Calculated properties

With r2SCAN, we obtain for ScZr₃O (space group Pm3̄m, cubic) a L* value of 84, an a* (CIELAB colour) of -4, a yellowness (b*) of 8 and a chroma (C*_ab) of 9.
Calculations on SrRhGa (space group Pnma, orthorhombic) with r2SCAN yield a mean atoms-in-molecules (AIM) charge on Sr of 1.29 e, a mean atoms-in-molecules (AIM) charge on Rh of -1.18 e and a mean atoms-in-molecules (AIM) charge on Ga of -0.11 e.
With r2SCAN, we obtain for ScTiRh (space group P4/nmm) a free-carrier plasma frequency of 3.03 eV, a Fermi velocity v_F (rms) of 3.35 ×10⁵ m/s, a resistivity–mean free path product (ρλ) of 18.9 ×10⁻¹⁶ Ω m², a lowest Drude plasma frequency of 2.26 eV, a maximum plasma frequency of 3.35 eV and a resistivity–mean free path product along the best axis of 15.6 ×10⁻¹⁶ Ω m².
With r2SCAN+rVV10, we obtain for Ba₂SiPo₂S₂ (space group P2₁/m, monoclinic) an effective electron mass in the c direction of 0.19 m0, an effective mass of electrons normal to the (100) plane of 0.83 m0 and a conduction-band effective mass along b of 1.2 m0.
With r2SCAN, we obtain for Hf₂CuGe₂ (space group C2/m, monoclinic) a compression modulus of 149 GPa.
With r2SCAN, we obtain for Ca4In3Ga (space group P4/mmm) a Ca-3d N(E_F) per eV per Ca atom of 0.29, an In-5s N(E_F) per eV per In atom of 0.043, an In-5p N(E_F) per eV per In atom of 0.44, a Ga-4s N(E_F) per eV per Ga atom of 0.041 and a Ga-4p N(E_F) per eV per Ga atom of 0.49.
Calculations on CsK₂PuBr₆ (space group P2₁/c, monoclinic) with r2SCAN+U yield a modulus of the Pu atomic spin moment with SO coupling of 4.64 Bohr magnetons and a net spin moment with SOC of 4.85 μB per formula unit.
With r2SCAN, we obtain for Sc6Zn5Sn (space group Cmmm) a tin electric field gradient (V_zz) of -1.77 ×10²¹ V/m² and a tin electric field gradient (EFG) asymmetry parameter of 0.09.
With r2SCAN, we obtain for Ca₂Pt₃CuAs₄ (space group P4̄m2, tetragonal) a ΔH_f of -0.8 eV/atom.
With r2SCAN, we obtain for HfTa₃Cr₈ (space group P3m1, trigonal) an intensity reflection coefficient at 450 nm of 65 %, an intensity reflection coefficient at 550 nm of 62 %, an intensity reflection coefficient at 633 nm of 61 % and an intensity reflection coefficient at 650 nm of 61 %.
Calculations on Cu5Au4Ga (space group P-1) with r2SCAN yield a mean atoms-in-molecules (AIM) charge on Cu of 0.26 e, a mean atoms-in-molecules (AIM) charge on Au of -0.48 e and a mean atoms-in-molecules (AIM) charge on Ga of 0.63 e.
With r2SCAN, we obtain for TaVC₂ (space group R3̄m, rhombohedral) an elastic stiffness constant C11 of 573 GPa, an elastic stiffness constant C12 of 144 GPa, an elastic stiffness constant C13 of 151 GPa, an elastic stiffness constant C33 of 581 GPa, an elastic stiffness constant C44 of 239 GPa and an elastic stiffness constant C14 of 16.2 GPa.